First-principles data

At the r2SCAN molecular dynamics level, the recoil ejection of TiO from the surface of initially bare TiN(100), then modified (N replaced by 2 O: 8.4 per nm²) (kick along the outward normal to the group TiO as a whole with ligands that it shared with its neighbours, which has 3 Ti-O and 1 O-Ti bonds to the surface and whose Ti lies 0.61 Å below the highest atom, 0.71 nm² cell at 0 K, one trajectory after a recoil of 13.89 eV) shows a F_restoring on TiO at t = 8.35 fs of 4.96 eV/Å, a F_restoring on TiO at t = 17.56 fs of 3.89 eV/Å, a F_restoring on TiO at t = 27.3 fs of 4.46 eV/Å, a F_restoring on TiO at t = 37.92 fs of 4.50 eV/Å, a F_restoring on TiO at t = 52.74 fs of 3.90 eV/Å and a F_restoring on TiO at t = 68.64 fs of 2.51 eV/Å.